Calculated properties

Formula, Symmetry, Method, Volume [Å³ per atom]
CaMg5Ta2O2N6, "P4bm, no. 100", r²SCAN, 10.6
Pb4La4Ti7O24, "P-43m, no. 215", r²SCANh, 12.4
Ag2ZnIn7, "I4/mmm, no. 139", r²SCAN, 23.7
Pd8Pt2Ga, C2/m, r²SCAN, 14.8